{"compound": "Ge₂SbScTe₅", "space_group": "P3m1", "system": "uniaxial strain ∥ [11̄00]: +1%", "method": "rev-vdW-DF2", "hole mass (harmonic mean over directions) [m_e]": 0.130, "energy relative to the unstrained cell [meV/atom]": 0.527, "uniaxial stress, positive in tension [GPa]": 0.597}